As measured, O2Zr (tetragonal, P42/nmc) has a smallest direct gap of 5.87 eV (film, nanostructure, 5 nm layers in Al2O3 nanolaminate, Al2O3 absorption subtracted, optical transmission and reflection).
Task: estimate the evGW0@PBEsol result for tetragonal O₂Zr (+2% biaxial strain in the (100) plane).
Answer: theoretical direct band gap 6.033 eV

Task: estimate the HSE06 hybrid DFT result for the calcium scandium oxide Ca₃Sc₂O₆ (space group I4/mmm, tetragonal) (at 6 GPa).
Answer: theoretical direct band gap 4.543 eV